DFT results

## orthorhombic Cs₃NaPb₄ intermetallic in Cmcm
HSEsol results
calculated band gap: 0.84 eV

## trigonal Ca₂F₂S in P3̄m1
hybrid DFT (HSE06) results
calculated band gap: 4.76 eV

## monoclinic Tc₂Si (technetium silicide) in P2₁/m
DFT (r2SCAN) results
calculated band gap: 0.00 eV

## tetragonal O₆P₄S₄ in I4̄c2
DD-r2SCANH results
calculated band gap: 6.93 eV

## Ag2HgSiSeS3 in Cm
hybrid DFT (HSE06) results
calculated band gap: 1.34 eV

## orthorhombic BaSr₂O₃ (barium strontium oxide) in Fddd
hybrid DFT (HSE06) results
calculated band gap: 4.22 eV

## monoclinic Sb₂Se₂Te in C2/m
G0W0 with spin-orbit coupling results
calculated band gap: 0.48 eV

## monoclinic Ba₂ScCl₇ (barium scandium chloride) in P2₁
hybrid DFT (HSE06) results
calculated band gap: 5.06 eV